Simulation summary

Ba2Ag(BO3)2 [C2/m] by DFT (r2SCAN) -> nearest neighbours (B–O) 1.35 Å, nearest neighbours (Ag–O) 2.15 Å, nearest neighbours (Ba–O) 2.66 Å